V3Ag2 (110) surface [I4/mmm], 8.5 Å thin film
functional: HISS
remark: doubtful: it includes the strain energy of another functional's geometry
surface energy: 1.7 J/m2

Ag (silver), substitutional Ru impurity, 1 of 27 replaced
functional: PBEsol
remark: doubtful
near-Fermi-level density of states (DOS, window half-width ≈ 0.4 eV): 0.375 states/eV per atom

Li3MgAl4 [P-4m2], neutral Mg vacancy, 32-atom cell
functional: r²SCAN+D3(BJ)
remark: doubtful
near-Fermi-level density of states (DOS, window half-width ≈ 0.4 eV): 0.230 states/eV per atom

LaCoPdSb2 (110) surface [P4/nmm], 6.8 Å thin film
functional: HSE12s
vacuum work function: 4.3 eV

Sc2InGa2N5 [R-3m], neutral Ga on the In site, 40-atom supercell
functional: B3PW91
calculated maximum bandgap in the neighbourhood of the Fermi energy: 2.434 eV
calculated ε(lowest unoccupied) − ε(highest occupied): 2.434 eV

Pt3In [C2/m], neutral H interstitial, 32-atom cell, In-rich
functional: PBEsol
formation energy: 0.1 eV

MgLa2Al (110) surface [Fm-3m], 13.5 Å thin film
functional: rMGGAC
near-Fermi-level density of states (DOS, window half-width ≈ 0.2 eV): 0.786 states/eV per atom

Sc2Ir2O7 [Fd-3m], Cr substituting for Ir, 1 of 8 replaced
functional: r²SCAN+rVV10
remark: doubtful: it includes the strain energy of another functional's geometry
substitution energy: -4.4 eV

BaSO4 [Pnma], (001) surface, 10.7 Å film
functional: HSE06
average nearest-neighbor distance: 1.686 Å
film thickness measured between the outermost atomic centers: 10.00 Å
separation of the closest pair of atoms: 1.448 Å

SnZnO2 (010) surface [Pm], 11.9 Å thin film
functional: HSE06
electron affinity: 2.9 eV

Cu2STe [I-42d]
functional: TASK
near-Fermi-level density of states (DOS, window half-width ≈ 0.4 eV): 0.663 states/eV per atom

CaAuZn3 (110) surface [Cmcm], 20.5 Å thin film
functional: r²SCAN
near-Fermi-level density of states (DOS, window half-width ≈ 0.2 eV): 0.446 states/eV per atom

MnCo3Pt7Ni5 [Imm2]
functional: PBEsol
formation energy from the elements: -0.1 eV/atom

RuRh2Pt6 (010) surface [C2/m], 5.8 Å thin film
functional: r²SCAN+SOC
vacuum work function: 5.4 eV

ZrTiS2Se2 [P2/m], sheet, 2 layers
functional: mBEEF
ionization energy: 6.1 eV

W7Mo [Im-3m]
functional: LDA
near-Fermi-level density of states (DOS, window half-width ≈ 0.4 eV): 0.510 states/eV per atom